Calculated properties

Formula & Space group & Case & Theory & Calculated band gap [eV] \\
\hline
Na2CdCl4 & Pbam & (010) surface, 5.9 Å film & HSE06@PBE & 5.34 \\
Zr4C3N & R-3m & - & r²SCAN & 0.00 \\